Computed values

Crystal  Space group  Functional  ⟨ε_2^inter⟩ (800–2500 nm)
MgRu5Si4  P4/mmm, no. 123  r2SCAN  19
In2RhS4  Imma, no. 74  r2SCAN  8.2
FePt3  P63/mmc, no. 194  r2SCAN  38
Sc2VRu3  Cmmm, no. 65  r2SCAN  22
Sr2SnGe  P21/m, no. 11  r2SCAN  6.2
Ti4VCo3  Pmmm  r2SCAN  29
SmRu2Si2  I4/mmm  r2SCAN  21
PrPdSb  P63/mmc, no. 194  r2SCAN  15
Zr4AuGaC2  P-6m2, no. 187  r2SCAN  33
YMgRhIn3  Pmma, no. 51  r2SCAN  25
La2Pd3Sb  P63/mmc, no. 194  r2SCAN  13
Sc3Ru3GeP2  P-62m, no. 189  r2SCAN  13
Rh3PdGa4  Pmmm  r2SCAN  27
Heusler Co2FeSn  Fm-3m  r2SCAN  6.6
Sr2AuZn4Sn3  P-4m2, no. 115  r2SCAN  21
Ti2GeC MAX phase  P63/mmc  r2SCAN  24